First-principles data

Within rev-vdW-DF2, SiH3SiH2 adsorbed on Ni/Si-terminated NiSi(010) (axes b < a < c) (remark: an adsorbate has partly split) is found to have a d(Si_ads–Ni_surf), shortest of 2.27 angstrom, a minimum Si-Si bond length between adsorbate and surface of 2.28 angstrom, a d(H_ads–Ni_surf), shortest of 1.64 angstrom, a longest Si-H bond length in the adsorbate of 1.68 angstrom and a d(Si–Si) in the adsorbate of 2.77 angstrom.